LaSc3Lu4S12 [Pm] by DFT (r2SCAN) => La–neighbour distance averaged over the 6 closest atoms 2.923 Å, Sc–neighbour distance averaged over the 6 closest atoms 2.725 Å